We ran r2SCAN+rVV10 on a bilayer of GaSe-type GaInS2 (S-Ga-In-S from the bottom) on SnSe2 sliding from AbC AccA to AbC BaaB stacking (sites lettered from the bottom, anions in capitals, strained to a common lattice) (remark: not checked against measurements; the shear stress is rough) and found that its critical interlayer shear stress to slide out of AbC AccA stacking is 283 MPa.